Simulation summary

compound & symmetry & case & theory & remark & result \\
\hline
MoMnAs & F-43m & (110) surface, 9.9 Å film & r2SCAN+rVV10 & doubtful & WF 4.42 eV \\
(110) Sc$_2$RuCo surface & Fm$\bar{3}$m & 8.8 Å slab & HSE06 hybrid DFT & - & electronic DOS in a window of about ±0.2 eV centered on the Fermi energy 0.583 states/eV per atom \\
ordered Mg$_{0.5}$Cd$_{0.5}$Se$_{0.25}$Te$_{0.75}$ & Pmm2 & substitutional Sb on the Te site (site 1 of 2), sublattice concentration 1/12 & r2SCAN meta-GGA & - & a 4.507 Å; b-axis lattice constant 9.018 Å; lattice parameter c 6.415 Å; doped-site bond distance d$_{avg}$, averaged over the 4 nearest neighbours 2.770 Å; atomic volume change ΔΩ/Ω$_0$ 0.017 % \\
SrTiSi$_2$O$_7$ & Cmcm & substitutional Sb on the Si site, sublattice concentration 1/8 & DFT (PBEsol) & - & total spin moment m$_s$ of the cell 1 μB; largest local spin magnetic moment μ$_{spin}$ 0.168 μB \\
(010) BaAgSbSe$_3$ surface & P2$_1$/m & 4.2 Å slab & MACE-MPA-0 (machine-learned potential) & - & γ$_{surf}$ 0.30 J/m² \\
ordered Cd$_{0.8}$Zn$_{0.2}$S$_{0.6}$Se$_{0.4}$ & Cm & neutral Cd vacancy (site 2 of 4), supercell size: 30 atoms & HSE06 hybrid DFT & - & computed max. energy gap near E$_F$ 2.005 eV; computed E$_{LUMO}$ − E$_{HOMO}$ 2.005 eV \\
(0001) 9R lithium metal surface & - & 5.0 Å slab & vdW-DF & - & γ$_{surf}$ 0.56 J/m² \\
Co4InSe8 & F-43m & Ge substituting for In, 1 in 4 & DFT (PBEsol) & - & substitutional energy 0.03 eV \\
Hf$_2$MoPt & Fm$\bar{3}$m & substitutional Zn on the Pt site, sublattice concentration 1/8 & r2SCAN meta-GGA & - & substitutional energy 2.11 eV \\
CoRe2O8 & P-3 & neutral Re vacancy, 33-atom cell, from the pure elements & rev-vdW-DF2 & - & E$_{form}$ 10.41 eV \\
Ba$_2$Lu$_2$O$_5$ & P4/mmm & - & r2SCAN+rVV10 & - & computed max. energy gap near E$_F$ 2.283 eV; computed E$_{LUMO}$ − E$_{HOMO}$ 2.283 eV \\
CaPbSn$_2$TeS$_3$ & C2/m & - & r2SCAN meta-GGA & doubtful: the cell and its end members may not have kept one structure & enthalpy of mixing ΔH$_{mix}$ from the Imma end members CaPbSn$_2$Te$_4$ and CaPbSn$_2$S$_4$ 80.66 meV atom⁻¹ \\
(110) Sr$_2$MgSn surface & Fm$\bar{3}$m & 17.0 Å slab & rev-vdW-DF2 & - & WF 2.95 eV \\
AgCuIn$_2$Bi$_2$ & F222 & neutral antisite Bi on the Ag sublattice, supercell size: 36 atoms & HSE06 hybrid DFT & - & electronic DOS in a window of about ±0.4 eV centered on the Fermi energy 0.333 states/eV per atom \\
Ba$_2$MgGa$_2$As$_4$ & C2/m & - & SevenNet-0 (machine-learned potential) & - & arithmetic mean of the Voigt and Reuss shear moduli 15.02 GPa; Young's modulus (Voigt–Reuss–Hill average) 39.79 GPa; maximum zone-centre vibrational frequency of the computational cell 223.4 cm⁻¹; Voigt-Reuss-Hill Poisson ratio ν$_{VRH}$ 0.325; longitudinal wave speed c$_L$ in a polycrystal 3.349 km/s; aggregate shear-wave velocity V$_S$ 1.707 km/s \\
(100) Nb$_8$In surface & I4/mmm & 4.9 Å slab & r2SCAN meta-GGA & - & nearest-neighbor distance averaged over all atoms 2.694 Å; film thickness measured between the outermost atomic centers 3.059 Å; minimum distance between any two atoms 2.637 Å \\
NiRh$_2$S$_4$ & Fd$\bar{3}$m & - & PBEsol+DMFT & - & computed bandgap 0.00 eV \\
Ta$_2$CuAl$_5$ & P4/mmm & substitutional Au on the Cu site, sublattice concentration 1/4 & r2SCAN meta-GGA & - & a 3.823 Å; lattice parameter c 8.571 Å; doped-site bond distance d$_{avg}$, averaged over the 12 nearest neighbours 2.823 Å; atomic volume change ΔΩ/Ω$_0$ 1.277 % \\
Au$_3$Sn$_3$Bi & R$\bar{3}$ & - & r2SCAN meta-GGA & - & electronic DOS in a window of about ±0.4 eV centered on the Fermi energy 0.397 states/eV per atom \\
SrMgZnSb2O8 & P3 & - & HSE06 hybrid DFT & doubtful: the cell and its end members may not have kept one structure & enthalpy of mixing ΔH$_{mix}$ from the P$\bar{3}$ end members SrMg$_2$Sb$_2$O$_8$ and SrZn$_2$Sb$_2$O$_8$ 0.017 meV atom⁻¹ \\
ordered Cd$_{0.25}$Hg$_{0.5}$Zn$_{0.25}$Te & P$\bar{4}$2m & substitutional Mg on the Zn site, sublattice concentration 1/4 & r2SCAN meta-GGA & - & substitutional energy -1.00 eV \\
SnPbSeTe & C2 & - & r2SCAN meta-GGA & - & volumetric mass density 6.936 g/cc; nearest-neighbor distance averaged over all atoms 2.961 Å; a 8.883 Å; b-axis lattice constant 9.128 Å; lattice parameter c 7.690 Å; interaxial angle β in the conventional cell 125.1 ° \\
(100) Sr$_2$ScO$_3$Cl surface & P4/nmm & 8.1 Å slab & vdW-DF2 & doubtful: it includes the strain energy of another functional's geometry & γ$_{surf}$ 0.88 J/m² \\
V3W2Mo3 & Immm & (100) surface, 7.7 Å film & r2SCAN meta-GGA & - & γ$_{surf}$ 3.55 J/m² \\
SrNb$_5$O$_8$ & P4/m & neutral O vacancy (site 1 of 2), supercell size: 28 atoms & r2SCAN meta-GGA & - & electronic DOS in a window of about ±0.4 eV centered on the Fermi energy 0.228 states/eV per atom \\
Ti$_6$Bi$_2$P & P$\bar{6}$2m & - & PBEsol+DMFT & - & largest screened d-shell local moment in the paramagnetic phase 0.225 μB; maximum equal-time d-shell moment 1.687 μB; ratio of the quasiparticle effective mass to the band mass 1.246 \\
tetracobalt nitride & Pm$\bar{3}$m & substitutional Fe on the Co site (12-fold site), sublattice concentration 1/32 & r2SCAN meta-GGA & - & substitutional energy -0.62 eV \\
(010) Sr$_2$ZrSnO$_6$ surface & P2$_1$/c & 11.5 Å slab & r2SCAN+D3(BJ)-ATM & - & electron affinity 2.94 eV \\
ZnGePAs & Cc & - & MACE-MPA-0 (machine-learned potential) & - & arithmetic mean of the Voigt and Reuss shear moduli 31.34 GPa; Young's modulus (Voigt–Reuss–Hill average) 81.88 GPa; Voigt-Reuss-Hill Poisson ratio ν$_{VRH}$ 0.306; longitudinal wave speed c$_L$ in a polycrystal 4.926 km/s; aggregate shear-wave velocity V$_S$ 2.603 km/s; θ$_D$ from elastic constants 309.7 K \\
Ti2InN & - & (11-20) film, about 9 Å thick (on the ordered crystal's own axes) & DFT (PBEsol) & - & computed bandgap 0.00 eV \\
(110) hafnium germanate surface & I4$_1$/amd & 11.8 Å slab & HSE06 hybrid DFT & - & nearest-neighbor distance averaged over all atoms 1.809 Å; film thickness measured between the outermost atomic centers 11.38 Å; minimum distance between any two atoms 1.728 Å \\
LaCu$_2$GaGe & P4/nmm & substitutional Al on the Ga site, x_Al = 25% & DFT (PBEsol) & - & electronic DOS in a window of about ±0.4 eV centered on the Fermi energy 0.416 states/eV per atom \\